Formula  Space group  Theory  Gap slope with pressure [meV/GPa]  Calculated gap slope with log volume [eV]  Calculated least direct gap slope with log volume [eV]  Hydrostatic bulk modulus [GPa]
MgTiPtZn  F-43m  r2SCAN  16.9  -2.38  -2.79  140